First-principles data

harmonic transition-state theory on RPBE//rev-vdW-DF2 gives the reaction acac* + O* → CH3C(O)CHC(CH2)O* + OH* on Pt(111) (acac: acetylacetonate) (remark: the barrier may be too low, as DFT didn't follow the whole path) a base-10 logarithm of the per-site forward rate constant in s⁻¹ at 200 °C and unit coverages of 4.4, a base-10 logarithm of the per-site forward rate constant in s⁻¹ at 300 °C and unit coverages of 5.9, a base-10 logarithm of the per-site forward rate constant in s⁻¹ at 400 °C and unit coverages of 7.0 and a base-10 logarithm of the per-site reverse rate constant in s⁻¹ at 300 °C and unit coverages of 3.8.
optB88-vdW//rev-vdW-DF2 predicts that the surface reaction CH3C(O)2CHC(CH3)O_ads → CH3C(CH)O_ads + CH3C(O)O_ads over Ir(111) (remark: not checked against measurements) has a Δ_rE for separately adsorbed species of -1.22 eV.
HSE06 on r2SCAN geometries gives a Zn atom (neighbours O at 1.93, 1.94, 1.99 and 2.06 Å; nearest metal In at 2.96 Å; 2.71 Å from the defect) at interstitial H (charge +1; as a hydroxyl; nearest metals Ga at 2.4 Å, Zn at 2.7 Å, Zn at 2.8 Å, Zn at 2.9 Å and Ga at 3.0 Å) in amorphous In-Ga-Zn-O (In:Ga:Zn = 3:1:1) (remark: such values missed their lab check; a learned potential made the glass) an electric quadrupole interaction constant C_Q(⁶⁷Zn) of -17.1 MHz and an asymmetry η_Q of the quadrupole coupling tensor of 0.66.
r2SCAN+rVV10//rev-vdW-DF2 predicts that the reaction CHC* → CH* + C* on Al/Sc-terminated Al3Sc(111) precovered with 13.8 Al per nm² (1.16 nm² cell) (remark: the same calculation in rev-vdW-DF2 missed its lab check on clean surfaces' barriers; the barrier may be too high, as the path starts above the reactants' lowest state) has an activation energy from the adsorbed reactant of 0.98 eV, an E_a of the reverse step, with the products adsorbed apart as the reference of 2.08 eV and a ΔΔE_TS (covered − clean, each vs. gas phase) of -0.35 eV.
r2SCAN ΔSCF on r2SCAN+rVV10 geometries gives a C atom (bonded to 3 C and Ru; one of 2 alike) of intact adsorbed tricarbonyl(2,3-dimethylbutadiene)ruthenium on Ru(0001) (clean surface) (coverage 0.99 per nm²) (remark: its lab check passed, but had no case like this; at best metastable, as a reacted form is lower; a charge-transfer final state, so the main line may lie higher) a C 1s core-electron binding energy (CEBE) from E_F on a scale anchored to one measured line of 284.80 eV.
ωB97X-D3(BJ) predicts that the reaction of SiCl(CH3)3 with N2H4 to form Si(CH3)3(NHNH2) and HCl in the gas phase has an entropy change of the reaction at 298 K and 1 bar of -2.8 J/(mol K) and a ΔZPE of reaction of -13.1 kJ mol⁻¹.
optB88-vdW//r2SCAN+rVV10 predicts that the reaction Si-H* + SiH2Cl2 → Si-Cl* + SiH3Cl on Si0.5Ge0.5(100)-(2×1), with one H on each dimer atom (1.22 nm² cell) (remark: not checked against measurements; one random arrangement of the alloy) has a reaction energy with the products still adsorbed, referenced to the separated reactants of -0.36 eV, a ΔE_rxn (separated reactants → separated products) of -0.06 eV and a gaseous product desorption energy of 0.30 eV.
transition-state theory on ωB97M-V//r2SCAN+rVV10 (no better than guessing on published processes) gives the initial uptake of bis(ethylcyclopentadienyl)ruthenium after the inhibitor (dimethylamino)trimethylsilane (100 Pa; a full layer wherever it stays) on Si(100)-(2×1), with one OH and one H on each dimer, and every OH on the same side of the row versus methylated amorphous SiO2 (a model of SiOCH), with 2.8 Si-CH3 and 1.4 OH per nm² (precursor at 10 Pa) (remark: r2SCAN+rVV10 missed its lab check on sticking probabilities; first steps on ideal surfaces, not a film's selectivity; one patch of a glass that a learned potential made; the slab may have a lower form; this approach missed its lab check on selectivity; uptake on hydroxylated Si may be too low) a log10 of the uptake rate on hydroxylated Si over that on SiOCH (150 °C) of -50.8, a log10 of the uptake rate on hydroxylated Si over that on SiOCH (250 °C) of -41.8 and a log10 of the uptake rate on hydroxylated Si over that on SiOCH (350 °C) of -35.4.
HSE06 on r2SCAN geometries predicts that an O atom (bonded to 3 Ga; 2.96 Å from the defect) (the higher in coupling of 2 such) at an O vacancy (charge 0; the missing O was bonded to 3 Ga; nearest metals Ga at 1.3 Å, Ga at 1.7 Å, Ga at 3.0 Å, Ga at 3.2 Å and Ga at 3.3 Å) in glassy Ga2O3 (remark: such values missed their lab check; a learned potential made the glass; includes a lasting rearrangement of the glass) has a nuclear quadrupole coupling constant C_Q of ¹⁷O of 5.97 MHz.
r2SCAN+rVV10 gives a surface Al atom (bonded to 6 Ru and 3 Al, and to Cl of the adsorbate; level with the adsorbate-free surface's top heavy atom) beside reacted HfCl4 (split into Cl3Hf (on Al and Ru) and Cl (on Al and Ru)) on pristine RuAl (110) facet (coverage 1.00 per nm²) (remark: other products may be lower) a smallest bonded Al–Ru distance of 2.53 Å, a largest bonded Al–Ru distance of 2.70 Å, a lower end of the Al–Al bond-length range of 2.88 Å, a largest bonded Al–Al distance of 2.99 Å and a surface–adsorbate Al–Cl bond length of 2.40 Å.
RPBE//rev-vdW-DF2 predicts that the reaction COOH* → CO2* + H* on Mo/N-terminated β-Mo2N(001) has an activation energy from the adsorbed reactant of 0.94 eV.
HSE06 predicts that the H(i)–Zn(Ga) center in InGaZnO4 (P2/m) (Ga and Zn ordered in rows, charge +1, spin 1/2, about C1 symmetry, nucleus: Zn with 4 O at 1.93 to 1.99 Å, 2.48 Å from the atom with the most spin) has a ⁶⁷Zn electric quadrupole coupling e²qQ/h of -7.32 MHz, an asymmetry of the EFG tensor of 0.66, an integrated spin magnetization in the atom's Voronoi volume of 0.013 electrons, a l = 0 projected spin population in the atom's PAW sphere of -0.006 electrons, a p-projected spin magnetization within the atom's PAW sphere of -0.007 electrons and an atomic d spin population ρ_d (PAW sphere) of 0.026 electrons.
r2SCAN+rVV10 gives a bilayer of WSSe (S-W-Se from the bottom) on MoSSe (Se-Mo-S from the bottom) in AbA CaC stacking (sites lettered from the bottom, anions in capitals, strained to a common lattice) (remark: not checked against measurements) a valence band edge E_v at the zone centre relative to the vacuum above the top surface of -4.777 eV, a fraction of the VBM probability density in layer 1 from the bottom of 46 %, a fraction of the VBM probability density in layer 2 from the bottom of 54 %, a CBM energy at the K point referenced to the top-surface vacuum level of -3.762 eV, a CBM weight on layer 1 from the bottom of 100 % and a CBM weight on layer 2 from the bottom of 0.00 %.
RPBE//rev-vdW-DF2 gives the surface step SiH2OC(CH3)(CHC(CH3)(O))* → SiHOC(CH3)(CHC(CH3)(O))* + H* on the Si-terminated CoSi2(111) surface (remark: no saddle, as the path falls straight to the products; the top lies below the separated reactants or products) a peak energy of the proposed reaction pathway with respect to the adsorbed reactant of -0.07 eV.
r2SCAN + a Boltzmann size-effect model predicts that IrO2 (P42/mnm) ((001) top surface, current in that plane and perpendicular to [100], single crystal with fully diffuse surfaces) (remark: not checked against measurements; its bulk resistivity comes from a calculation that missed its lab check) has a 295 K resistivity of a square nanowire, 5 nm × 5 nm cross-section of 25.9 uOhm cm, a 295 K resistivity of a square nanowire, 10 nm × 10 nm cross-section of 16.8 uOhm cm and a 295 K resistivity of a square nanowire, 20 nm × 20 nm cross-section of 11.9 uOhm cm.
RPBE on r2SCAN geometries gives slip by 1/3[-1-123] on (11-22) in Mg (P63/mmc) (remark: not checked against measurements) an unstable stacking fault energy γ_usf with relaxation only normal to the slip plane of 490 mJ/m².
rev-vdW-DF2 gives Ru_Si in RhSi(011) (MnP type, Si termination, depth 2.6 Å) (axes b < a < c) a signed vertical distance of Ru above the clean slab's top atoms of -2.37 Å, an off-site displacement of Ru of 0.33 Å, a shortest Ru–Si distance of 2.40 Å, a shortest Ru–Rh distance of 2.56 Å, a net charge on ruthenium (Bader partitioning) of -0.18 e and a maximum relaxation distance of any host atom of 0.47 Å.
LAK on r2SCAN geometries predicts that a Zn atom (bonded to 5 O; 2.91 Å from the defect) at an O vacancy holding one H (charge +1; as H on metal; the missing O was bonded to 2 Ga and 2 Zn; nearest metals Zn at 1.6 Å, Zn at 1.9 Å, Ga at 3.1 Å, Zn at 3.1 Å and Ga at 3.2 Å) in amorphous Ga-Zn oxide (Ga:Zn = 1:1) (remark: such values missed their lab check; a learned potential made the glass; includes a lasting rearrangement of the glass) has an electric quadrupole interaction constant C_Q(⁶⁷Zn) of -16.6 MHz.
r2SCAN ΔSCF gives an O atom (neighbours Zn at 1.87 Å (which has 4 O), Zn at 2.01 Å (5 O), In at 2.18 Å (6 O), In at 2.18 Å (6 O)) in non-crystalline In-Zn oxide of metal composition In:Zn = 1:1 (defect-free, quenched sample 3) (remark: not checked against measurements; a learned potential made the glass) an O 1s core-level shift (CLS) from the mean O binding energy in the pristine film of 0.49 eV.
DD-r2SCAN + one-dimensional multiphonon theory with HSE06 coupling gives P on N's site in beta-Si3N4 (P63/m) (on the N site with 3 Si neighbours at a mean 1.74 Å, net spin 0 μB at charge 0 and 1 μB at charge -1) (remark: one charge is never the lowest (negative U); the carrier changes its orbital on the way; from an extrapolated curve; such values missed their lab check badly, and real capture can be far faster) a direct MPE electron capture cross section at 300 K (initial charge 0) of 1.8e-14 cm².
r2SCAN+rVV10 predicts that the ligand transfer F* + AlCl(CH3)2 → Cl* + AlF(CH3)2, which hands Cl to a top La atom (originally bonded to 9 F) on LaF3(0001) (1.33 nm² cell) (remark: not checked against measurements) has a binding energy of the reactant on the surface before reaction (negative if bound) of -1.94 eV, a ΔE_rxn (separated reactants → separated products) of -0.37 eV, an energy change from the separated reactants to the products as adsorbed, desorption not included of -2.52 eV and an energy change on desorption of the gaseous product of 2.14 eV.
rev-vdW-DF2 gives the reaction AlH(CH3)I* → AlH(CH3)* + I* on Al-terminated θ-CuAl2(001) (remark: this method puts whole depositions too far uphill) a Δ_rE for separately adsorbed species of 0.06 eV.
HSE06 ΔSCF on r2SCAN+rVV10 geometries gives a Si atom (bonded to 2 Cl, and to O of the surface) of intact adsorbed SiCl2 on α-cristobalite SiO2(101) surface with 4.9 single silanol groups per nm² (coverage 0.61 per nm²) (remark: not checked against measurements; at best metastable, as a reacted form is lower) a Si 2p3/2 XPS peak shift in binding energy, referenced to Si with 2 bonded Cl neighbours in SiCl2 vapour of -1.43 eV.
PBE0-D3(BJ)//ωB97X-D3(BJ) predicts that the homogeneous gas reaction MoF6 + SiH3 → MoF5 + SiH3F (abstraction route) (remark: the same calculation in ωB97M-V missed its lab check on transition metals' reaction enthalpies) has a Δ_rH(298 K) of -251.3 kJ mol⁻¹.